First-principles data

compound	case	theory	nearest-neighbor Ta–B distance (3 B atoms) [Å]	Ta–B bond-stretching force constant (3 nearest B neighbours) [eV/Å²]	4th shortest Ta–B interatomic distance [Å]	k_stretch(Ta–B) for the 4th nearest B [eV/Å²]	nearest-neighbor Ta–P distance (3 P atoms) [Å]	Ta–P bond-stretching force constant (3 nearest P neighbours) [eV/Å²]
zinc-blende BP	Ta_i defect, net charge +1 e	DFT-r2SCAN	2.13	12.2	2.24	13.3	2.41	9.4